First-principles data

| Compound | Symmetry | System | Method | Volume [Å³/atom] |
|---|---|---|---|---|
| monoclinic Sr₂FeCuO₄ | C2/m | at 3 GPa | PBEsol | 14 |